{"formula": "HfCrCN", "sg": "#51", "case": "2:2 superlattice", "xc": "GGA-PBEsol", "mean distance from C to its 6 nearest neighbours [Å]": 2.170}